First-principles data

compound, space group, system, experiment, functional, result
ordered Al0.5In0.5CuO2 (11-20), "P-3m1, trigonal", 6.2 Å thick layer, -, HSEsol, ionization potential 5.56 eV
Nb3W3C5, "Cm, monoclinic", -, -, PET-MAD-S 1.6 (machine-learned potential), bulk modulus 246 GPa
In3AlN4, Cm, "Si substituting for N (site 3 of 4), 1 in 16", -, DFT-PBEsol, lattice constant a 12.90 Å; lattice constant b 3.425 Å; lattice constant c 6.029 Å; mean distance from the doped site to its 4 nearest neighbours 2.414 Å; change in volume per atom 4.112 %
1T-SnSe2, "P-3m1, trigonal", "free-standing 2D crystal, 2L", SnSe2 (P-3m1): electron affinity = 5.18 eV (n-type), HSEsol, electron affinity 5.27 eV